Crystal  Space group  System  Functional  Remark  Result
rhodium aluminide  Pm-3m  N atoms randomly occupying interstitial sites, defect-to-lattice-site ratio 11.8:100  DFT-PBEsol  a cell changed shape, which a film might not allow; not fully relaxed  DOS at EF 0.33 states/(eV atom)
amorphous oxide with a metal composition of In:Ga:Zn = 10:1:1  -  In atom (bonded to 5 O at 2.03 to 2.29 Å), pristine, quenched model 2  DFT-r2SCAN  such values missed their lab check, which had only other elements; a learned potential made the glass  ¹¹⁵In NMR quadrupolar coupling parameter C_Q 228 MHz; asymmetry parameter η of the electric field gradient tensor 0.86
wurtzite GaN alloyed with Ca and Ta at 16.7% and 8.33% of the cation sites, respectively  -  relaxed lattice parameters and positions (zero stress), one Ga36Ca8Ta4N48 SQS, no configurational averaging  r2SCAN+rVV10  not checked against measurements  electromechanical coupling coefficient k_t² 3.9 %
the gas-phase dissociation HSCH2CH2SH → CH2CH2SH + SH  -  parent molecule: 1,2-ethanedithiol  CCSD(T)//ωB97X-D3(BJ)  not checked against measurements  bond dissociation energy D_0 3.11 eV